Simulation summary

At the PET-MAD-S 1.6 (machine-learned potential) level, Mg2HgZn2Te5 [I-4m2] shows a lowest optical phonon frequency at Γ (imaginary shown as negative) of 27.97 cm-1.

According to MACE-MPA-0 (machine-learned potential), WFeCo$_{4}$Al$_{2}$ [R$\bar{3}$m] has a lowest optical phonon frequency at Γ (imaginary shown as negative) of 101.3 cm-1.

At the HSE level, Y2AuPd3 [P4mm] shows a lowest optical phonon frequency at Γ (imaginary shown as negative) of 53.88 cm-1.

At the GGA-PBEsol level, FeRh$_{7}$ [I4/mmm] shows a lowest optical phonon frequency at Γ (imaginary shown as negative) of 131.2 cm-1.